DFT results

| Crystal | Space group | Theory | G_H [GPa] | E_VRH [GPa] | Poisson's ratio ν_H in the Hill approximation | Polycrystalline longitudinal elastic wave velocity v_l [km/s] | Isotropic aggregate V_S [km/s] | Θ_D (elastic) [K] |
|---|---|---|---|---|---|---|---|---|
| Sr2Ga3 | #43 | PET-OMat-S (machine-learned potential) | 21.49 | 54.29 | 0.263 | 3.747 | 2.124 | 235.0 |